{"formula": "cubic SiC", "sg": "F-43m, no. 216", "case": "Ge on C's site at the extrinsic stacking fault on (111), in the q = 0 charge state", "xc": "r²SCAN", "remark": "not checked against measurements", "E_seg at the site nearest the fault plane, negative for binding [eV]": -0.027, "change in fault energy per 1% of sites, estimated for a dilute random solid solution [mJ/m²]": 1.6}